First-principles data

[DFT-PBE] GaTlCs₂Cl₃F₃ (R3m, no. 160) (remark: doubtful: the cell and its end members may not have kept one structure): excess enthalpy over a mechanical mixture of R3m Cs₂Tl₂Cl₃F₃ and R3m Cs₂Ga₂Cl₃F₃ = 137.6 meV/atom